Task: estimate the ωB97M-V//ωB97X-D3(BJ) result for the oxidative addition reaction Mo(C6H6)(CO)2 + HCl → MoH(C6H6)Cl(CO)2 in the gas phase (remark: this method missed its lab check on activation energies; part of the path wasn't followed, so the barrier may be higher).
Answer: ΔH‡ (298 K, singlet, vs. separated reactants) -56.7 kJ/mol

Task: estimate the DFT-PBEsol result for the band of the antisymmetric C-H stretch of CH3 bonded to Pt (6 modes per cell) at the reacting site after the step Pt(MeCp)Me3 → C9H15Pt* + H* (Pt(MeCp)Me3 dissociates at a C-H bond of the ring's methyl) on clean Ru(0001) (cell covering 1.0 square nanometres) (remark: such values missed their lab check in r2SCAN+rVV10; the product may have lower forms).
Answer: harmonic vibrational frequency (intensity-weighted average) 3050 1/cm

Q: What does rev-vdW-DF2 give for gaseous Fe(C6H12NS2)3 (C6H12NS2 has SMILES CCN(C(=S)[S-])C(C)C) (from the crystal with space group P21/c, 4 formula units per primitive cell)?
A: The electric dipole moment is 0.38 D and the mean distance between bonded iron and sulfur atoms is 2.284 angstrom.

Q: What does rev-vdW-DF2 give for the C2H2* → CHC* + H* step on a η2-CuAl(001) slab with Al/Cu termination, Miller indices referred to axes b < c < a?
A: The C-H separation at the saddle point for the dissociating bond is 1.67 angstrom, the magnitude of the imaginary frequency at the transition state in the rigid-slab approximation is 821 1/cm, the net QTAIM charge on the adsorbate in the transition state is -2.17 e and the zero-point energy contribution to the forward activation barrier is -0.17 eV.

Q: What does transition-state theory on RPBE with r²SCAN+rVV10's prefactor give for a single Hf adatom at an A step (with a square microfacet) of Ir(111) (remark: the same calculation in r2SCAN+rVV10 missed its lab check on barriers; the prefactor is assumed, and may be tenfold off)?
A: The frequency per pathway of exchange descent at the step edge at 25 °C is 4.6 s⁻¹, the frequency per pathway of exchange descent at the step edge at 100 °C is 1000 s⁻¹, the frequency per pathway of exchange descent at the step edge at 250 °C is 480000 s⁻¹ and the frequency per pathway of exchange descent at the step edge at 400 °C is 1.4e+07 s⁻¹.

Task: estimate the r²SCAN+rVV10 result for a 5-atom Pt nanocluster on the clean (10-10) face of wurtzite-type ZnO (lowest-energy geometry found, no chemical reaction with the support) (remark: this method missed its lab check; the intact adatom is only metastable).
Answer: energy released per atom when isolated adatoms aggregate into the cluster (positive if exothermic) 1.38 eV

Task: estimate the DFT-r2SCAN result for the 17 O atoms (those within 4 Å of the defect) at an O vacancy with one H 2.8 Å away (charge -1; as H on metal; the missing O was bonded to 2 In and 2 Ga; the metals nearest to the vacant site are In at 1.8 Å, Ga at 1.9 Å, In at 2.2 Å, Ga at 2.5 Å and Ga at 3.6 Å) in a-InGaO (In:Ga = 2:1) (remark: not checked against measurements; a learned potential made the glass; metals trap two of the electrons, and in HSE06 such forms are almost never as stable as charge +1; includes a lasting rearrangement of the glass; without the cell's charged background, about 0.2 eV higher per unit of positive charge).
Answer: mean initial-state chemical shift in O 1s binding energy with respect to the same sites in the defect-free host 0.04 eV

Q: What does DFT-r2SCAN give for the Si-O pair (Si on Mo's site and interstitial O) in Mo (Im-3m) (108-site supercell)?
A: The Si–O distance in the lowest-energy configuration found is 1.73 angstrom.

Q: What does BEEF-vdW on rev-vdW-DF2 geometries give for an ordered monolayer of the alcohol C8H18O (R-OH → RO* + H*, R = octyl, H* on a surface anion) on bare tetragonal SrTiO3(001), SrO-ended (3.3 molecules per nm², 1 per cell) (remark: this kind of calculation missed its lab check; such changes were mostly too negative)?
A: The change in work function after coating, taken as the vacuum-level step with band bending neglected is 1.43 eV.

Q: What does DFT-HSE06 give for a Si_C-V_C pair in cubic diamond (C) (charge +1, spin 1/2, about C2h symmetry, nucleus: C with 4 C at 1.53 to 1.54 Å, 2.46 Å from the atom with the most spin, mean of 4 alike)?
A: The smallest-magnitude principal value of the ¹³C hyperfine tensor is 4.37 MHz, the intermediate-magnitude principal value of the ¹³C hyperfine tensor is 4.49 MHz, the A(¹³C) principal value (largest in magnitude) is 12.8 MHz and the core spin-polarisation contribution to the ¹³C Fermi contact term is -2.76 MHz.

Task: estimate the DFT-HSE06 result for Sn on Si's site next to interstitial Cr in diamond cubic Si (Fd-3m) (charge +1, spin 5/2, about C2v symmetry, nucleus: Si with 4 Si at 2.35 to 2.42 Å and 1 Cr at 2.74 Å, 2.74 Å from the atom with the most spin).
Answer: net spin within the atom's Voronoi cell 0.052 electrons, integrated s spin density inside the atomic PAW sphere -0.001 electrons, local p-channel spin population (PAW-sphere projection) 0.006 electrons and d contribution to the site's PAW-sphere spin magnetisation 0.005 electrons

Q: What does ωB97M-V/C-PCM//B3LYP-D4 give for the aqueous cleavage of the Si-N bond of Si(NHSiH3)(NH2)2-NH2 (a cluster model of silicon nitride) by HF with HCl (3 further explicit waters, etchant at 1 mol/L, its parts already together, an alternative to the lowest path found, associative path) (remark: this method missed its lab check; ωB97M-V's Si-N barriers are far below those from measured etch rates)?
A: The overall free-energy barrier ΔG‡ (25 °C, largest climb from the reactants or any earlier minimum) is 31.3 kJ/mol.

Q: What does r²SCAN+rVV10 give for one N2 molecule in Ta3N5 in non-crystalline form (site of lowest insertion energy in one supercell, nearest atom of the unperturbed glass 2.24 Å from its center, tightest contact N–Ta 2.20 Å, thermal motion neglected) (remark: a learned potential made the glass; bonds of the glass change; for the intact gas, which may also react with the glass)?
A: The highest harmonic normal-mode frequency of the gas species with the glass network fixed is 2350 1/cm, the 2nd highest harmonic frequency of the guest (host atoms fixed) is 410 1/cm, the 3rd highest guest harmonic frequency in the frozen-host approximation is 390 1/cm, the 4th highest harmonic frequency of the guest (host atoms fixed) is 320 1/cm, the 5th highest harmonic frequency of the guest (host atoms fixed) is 230 1/cm and the 6th highest harmonic frequency of the guest (host atoms fixed) is 160 1/cm.

Q: What does DD-RSH-CAM give for the Au_i defect in zinc-blende SZn (remark: a lower state may be missing; spin-orbit coupling matters here, and is left out; less sure for a partly filled d or f shell; a charge may not be stable; this method missed its lab check)?
A: The (+/0) donor level above the valence band is 3.46 eV, the (+/0) donor level below the conduction band is 0.63 eV, the (0/-) acceptor level above the valence band is 3.64 eV and the (0/-) acceptor level below the conduction band is 0.45 eV.

Q: What does DFT-HSE06 give for an added N atom (bonded to 3 Si at 1.78 to 1.97 Å; 0.3 Å into the amorphous SiO2 from the interface at the Si face (0001) of 4H-SiC) at a C dangling bond (backed by three Si, a C adatom over a second-layer C) with N in place of the C (charge -1; spin moment 1 μB; 0.3 Å into the amorphous SiO2 from the interface at the Si face (0001) of 4H-SiC) in a stack of SiO2 on the polar faces of 4H-SiC (remark: one small model of the interface; its carriers may lie in a trap of the stack's own; atoms move off their sites)?
A: The IAO-derived net atomic charge q(N) in the ground state is -1.05 e.

Q: What does PBEsol on rescaled r²SCAN geometries give for a free-standing 1.68 nm thick (100) film of PtSi (Pnma) (24 atomic layers, both faces Si-terminated and cut 0.96 Å above the next Pt layer, 300 K, current along [010]) (remark: not checked against measurements)?
A: The conductance per unit width in the ballistic limit is 7.57 G₀/nm, the conductance per unit cross-section in the ballistic limit is 0.350 ×10¹⁵ S/m², the ratio of ballistic conductance per cross-sectional area to that of the bulk is 0.805 and the relative conductivity σ/σ_bulk (constant-τ approximation, same τ for both) is 0.693.